Computed values

beta-silicon nitride, B-Mg pair (B_Si–Mg_Si), ground-state configuration in each charge state
functional: HSE
remark: the pair may not be bound; the supercell may bias an open shell's anisotropy; it may have changed its form; not checked against measurements
(-2/-3) charge transition level above the VBM at +2% biaxial strain in the (001) plane: 2.615 eV